{"formula": "gaseous phosphorus pentafluoride (PF5)", "case": "P atom (bonded to 5 F), isolated molecule", "xc": "all-electron r2SCAN ΔSCF on r2SCAN+rVV10 geometries", "P 2p3/2 BE shift from P with 3 bonded H neighbors in PH₃ vapor [eV]": 6.91}
{"formula": "H-covered GaN(000-1)", "case": "reaction SiH2(g) + H* → SiH3* (insertion in a surface bond) at a surface N atom, H on three top atoms in four, 1.05 nm² cell", "xc": "HSE06-D3(BJ)//r2SCAN+rVV10", "remark": "not checked against measurements; a structure isn't fully relaxed", "apparent activation energy (TS relative to the separated reactants) [eV]": 0.17}
{"formula": "H₃O⁺-mediated Si–O bond hydrolysis in SiH(GeH₃)₂–OH (SiGe cluster model) in aqueous solution", "case": "3 further explicit waters, etchant at 1 mol/L, associative path", "xc": "r2SCAN-D4/SMD//B3LYP-D4", "remark": "this method missed its lab check; a structure keeps a stray imaginary mode; probably too high, as the hydronium must stay beside the bond", "Gibbs free energy of the product complex relative to the separated reactants at 25 °C [kJ mol⁻¹]": 24.9}
{"formula": "monoclinic HfO₂", "case": "yttrium–aluminum complex (Y_Hf–Al_Hf), charge -1, spin 1/2, about C1 symmetry", "xc": "HSE06", "remark": "this charge is never the stable one", "total aluminum spin population [electrons]": -0.01, "total hafnium spin population [electrons]": -0.02, "total oxygen spin population [electrons]": 1.02, "total yttrium spin population [electrons]": 0.01}
{"formula": "ordered Hf₀.₅Zr₀.₅O₂", "sg": "#7", "case": "titanium–lanthanum complex (Ti_Hf–La_Zr), polar orthorhombic phase, Hf and Zr in alternate (001) planes, charge -2, spin 1/2, about C1 symmetry, nucleus: Hf with 7 O at 2.05 to 2.27 Å, 3.56 Å from the atom with the most spin", "xc": "r2SCAN on HSE06 geometries", "Voronoi spin population of the atom [electrons]": 0.001}
{"formula": "Ir", "sg": "Fm-3m", "case": "solute Mn on the (111) surface, unreconstructed, with the B step (close-packed, with a triangular microfacet), on the vicinal (332) surface with terraces 12.5 Å wide, one Mn per 8.1 Å of step, with Mn in place of a top-layer Ir atom at the step's foot", "xc": "PBEsol", "Δz above the unrelaxed step-edge atoms [Å]": -2.16, "lateral distance from the unrelaxed step edge (positive towards the lower terrace) [Å]": 0.83, "closest Mn-Ir contact [Å]": 2.60}
{"formula": "single Re atom on free-standing monolayer 1H-MoSe₂ with a V_MoSe6 vacancy complex (one Mo and its six Se neighbours missing)", "xc": "HSE06+rVV10 on r2SCAN+rVV10 geometries", "remark": "the same calculation in r2SCAN+rVV10 missed its lab check; includes a lasting relaxation of the sheet; the empty opening is metastable; a lower state that displaces an atom of the sheet isn't counted", "binding strength at the deepest site, measured from the isolated atom (positive if bound) [eV]": 6.55, "lowest-energy-site energy with respect to an adatom on the pristine monolayer [eV]": -5.54}
{"formula": "a-In–Ga–Zn–O with cation ratio In:Ga:Zn = 3:1:1", "case": "O atom (neighbours Ga at 1.85 Å (which has 5 O), Zn at 2.06 Å (5 O), In at 2.11 Å (4 O), In at 2.20 Å (6 O); 3.53 Å from the defect) at an O vacancy holding one H (charge 0; as H on metal; the missing O was bonded to 3 In; nearest metals In at 2.0 Å, In at 2.1 Å, In at 2.1 Å, Ga at 3.5 Å and In at 3.8 Å)", "xc": "LAK on r2SCAN geometries", "remark": "a learned potential made the glass; it may ionize in a larger cell; this form is never the stable one in HSE06", "s-orbital spin population in the atom's PAW sphere [electrons]": 0.011, "on-site p spin magnetisation within the PAW radius [electrons]": 0.080}
{"formula": "Si₂CN₄", "sg": "#41", "case": "silver atom occupying a silicon lattice site (Ag_Si)", "xc": "DD-RSH-CAM", "remark": "the carriers may be the host's own; a charge may not be stable; a further charge may be stable", "most positive stable charge state [e]": 3}
{"formula": "sapphire (Al₂O₃)", "case": "hafnium–hafnium complex (Hf_Al–Hf_Al), charge 0, spin 1, about Ci symmetry, nucleus: Al with 6 O at 1.84 to 2.01 Å, 3.57 Å from the atom with the most spin, mean of 2 alike", "xc": "PBEsol on HSE06 geometries", "remark": "the ground state is unsure; the isotropic part lacks core polarization", "isotropic component of the aluminum-27 hyperfine interaction [MHz]": 8.51, "²⁷Al dipolar hyperfine coupling b (A_∥ = a_iso + 2b) [MHz]": 0.49}
{"formula": "zinc-blende GaAs", "sg": "F-43m", "case": "W on Ga's site, charge +1, spin 1, about Td symmetry, nucleus: Ga with 4 As at 2.45 to 2.46 Å, 8.01 Å from the atom with the most spin, mean of 12 alike", "xc": "DD-PBE0 on HSE06 geometries", "remark": "the isotropic part lacks core polarization", "isotropic hf interaction constant a of ⁶⁹Ga [MHz]": 2.57, "Ga-69 dipolar hyperfine constant A_dip (A∥ = A_iso + 2A_dip) [MHz]": 0.19}
{"formula": "orthorhombic Hf0.5Zr0.5O2 between TiN(111) electrodes with 5.6 more O per nm²", "case": "Ti atom (bonded to 5 N at 2.04 to 2.15 Å and 1 O at 2.23 Å; bonded to the added O; 2.3 Å into the electrode from the electrode's outer plane that the polarization points towards) at O on N's site (3.5 Å into the electrode from the electrode's outer plane that the polarization points towards) in a stack", "xc": "r2SCAN ΔSCF", "remark": "atoms' shifts narrowly missed their lab check; one small model of the interface; the oxide has a head-to-head domain wall", "Ti 2p3/2 BE (vs. E_F, calibrated to one measured line) [eV]": 455.07, "ΔBE of Ti 2p (reference: mean line inside the electrode, defect absent) [eV]": -0.08}
{"formula": "zinc-blende BP", "sg": "#216", "case": "interstitial carbon atom (Cᵢ), neutral", "xc": "PBEsol (partly with r2SCAN force constants) + T-matrix and Boltzmann transport", "remark": "the same calculation in r2SCAN missed its lab check; from a small supercell, whose images affect the defect strongly; the force constants are rough", "concentration of defects at which the phonon thermal conductivity at 300 K falls by 10% [per cm³]": 7.1e+17, "concentration of defects at which the phonon thermal conductivity at 300 K falls by 50% [per cm³]": 1.6e+19}
{"formula": "single He atom on a freestanding 1H-MoSe₂ monolayer with one Se vacancy in the top surface", "case": "at the transition state for passing through", "xc": "r2SCAN+rVV10", "energy cost of deforming the sheet [eV]": 1.03, "total magnetic moment [μ_B]": 0.00, "largest opposing on-site moment, absolute value inside the PAW augmentation sphere [μ_B]": 0.45, "max. local moment magnitude (PAW sphere) [μ_B]": 0.66}
{"formula": "polar orthorhombic (Pca21) ZrO₂ with Ba on 6.25% of the cation sites and Nb on 12.5% of the cation sites", "case": "stress-free, one quasi-random Zr26Nb4Ba2O64 cell, uniform polarization reversal with oxygen crossing the cation planes, through Pbcm", "xc": "r2SCAN", "remark": "the same calculation in r2SCAN+rVV10 missed its lab check; real films switch at far lower fields", "E_c,int from the path's maximum slope, forward direction [MV/cm]": 11.4, "theoretical intrinsic coercivity from the steepest slope of the polarization-reversal path, backward [MV/cm]": 15.0}
{"formula": "amorphous In2O3", "case": "reaction In-O + H2 → In-H + H-O of one molecule with one In-O bond, at one 2.13 Å bond picked for a low transition state, with the attacked In bonded to 5 O, and the leaving O to 4 In at angles of 102°, 112° and 141° to the bond, before the molecule comes", "xc": "r2SCAN+rVV10", "remark": "a learned potential made the glass", "attacked-In Bader charge [e]": 1.90, "QTAIM charge of the leaving O atom [e]": -1.27}
{"formula": "reaction NiCp(NO)* → Ni(Cp)* + NO* on Ni/Si-terminated NiSi(111) precovered with 5.2 Cl per nm²", "case": "1.16 nm² cell", "xc": "rev-vdW-DF2", "remark": "this method missed its lab check on clean surfaces' barriers; the layer rearranges into a higher form than its reference, and a lower one may exist; the search may have missed a lower arrangement of the layer", "intrinsic activation energy of the surface step, from the adsorbed reactant [eV]": 0.62, "apparent activation energy relative to the gas-phase reactant [eV]": -1.17, "transition-state energy relative to that on the clean surface, both referenced to the gas phase [eV]": 1.32}
{"formula": "H transfer from adsorbed CH₃CHCHC to the Si/Ti-terminated C54-TiSi₂(131) surface (unit cell with a < b < c) to give CH₂CHCHC* and H*", "xc": "harmonic transition-state theory on rev-vdW-DF2", "remark": "this method missed its lab check on barriers", "log10(k_f/s⁻¹) at 200 °C": 7.6, "log10(k_f/s⁻¹) at 300 °C": 8.6, "log10(k_f/s⁻¹) at 400 °C": 9.2, "log10 k_b (s⁻¹ per site, unit coverages) at 300 °C": 9.1}
{"formula": "the gas-phase abstraction Zn(CH3)2 + NH2 → Zn(CH2)(CH3) + NH3", "xc": "transition-state theory with Eckart tunneling on CCSD(T)//ωB97X-D3(BJ)", "remark": "this method's rates of abstraction were about tenfold off measurements; its basis overbinds saddles with such heavy atoms, so the barrier is probably too low", "log10(k_∞/cm³ molecule⁻¹ s⁻¹) at 100 °C": -16.6, "log10(k_∞/cm³ molecule⁻¹ s⁻¹) at 200 °C": -15.8, "log10(k_∞/cm³ molecule⁻¹ s⁻¹) at 300 °C": -15.3, "log10(k_∞/cm³ molecule⁻¹ s⁻¹) at 400 °C": -14.8}
{"formula": "Si(C₆H₅)(OH)₂-OSiH₃ cluster (modelling a low-k film or a silane monolayer) undergoing H₃O⁺-assisted hydrolysis of its Si-O bond in water", "case": "3 further explicit waters, etchant at 1 mol/L, an alternative to the lowest path found, direct path with no adduct", "xc": "ωB97M-V/C-PCM//B3LYP-D4", "remark": "this method missed its lab check; probably too high, as the hydronium must stay beside the bond", "overall free-energy barrier ΔG‡ (25 °C, largest climb from the reactants or any earlier minimum) [kJ mol⁻¹]": 97.2}
{"formula": "BCl3 adsorbed on Ge(111), with one H on each top Ge atom", "case": "coverage 0.80 per nm², intact", "xc": "r2SCAN+rVV10", "minimum nonbonded Cl(ads)···H(surf) distance [Å]": 3.12, "largest-magnitude change in B-Cl bond length on adsorption (signed) [Å]": 0.001}
{"formula": "zinc-doped germanium (Fd-3m) with a substitutional dopant concentration of 3.4×10²⁰ cm⁻³ (0.781 at.%)", "case": "periodic array of neutral dopants, at the undoped r2SCAN lattice", "xc": "r2SCAN", "mean normal strain (ε_xx + ε_yy + ε_zz)/3 on freeing the cell [%]": -0.005, "linear lattice strain per unit dopant concentration [Å3]": -0.16}
{"formula": "reaction Ru(Me-amd)2(CO)2* → Ru(Me-amd)2(CO)* + CO* on Ru(0001) precovered with 7.5 O per nm²", "case": "1.59 nm² cell, Me-amd: N,N'-dimethylacetamidinate", "xc": "rev-vdW-DF2", "remark": "the barrier may be far too high, as the path may not begin at the reactant's lowest pose", "length of the breaking Ru-C bond in the transition state [Å]": 2.76, "magnitude of the TS imaginary frequency with the slab atoms held fixed [cm^-1]": 218, "total net Bader charge of the adsorbed species in the TS geometry [e]": -0.58, "zero-point vibrational energy correction to the forward reaction barrier [eV]": -0.03}
{"formula": "Zn2SnO4 (P4122) with Ta on 12.5% of the Zn sites (3.1×10²¹ cm⁻³)", "case": "periodic array of neutral dopants, site beside 6 O, at the undoped r2SCAN lattice, site symmetry 1, no spin-orbit coupling", "xc": "HSE06 on r2SCAN geometries", "remark": "not checked against measurements; the conduction band edge is ill-defined", "shift of the lowest majority-spin component of the split CBM relative to the undoped CBM [eV]": -1.684, "spectral weight of the lowest majority-spin level of the split conduction band minimum [%]": 42, "doping-induced shift of the second-lowest sublevel of the split conduction band edge (majority spin) [eV]": 0.843, "w_2 of the split conduction band minimum (majority spin) [%]": 47}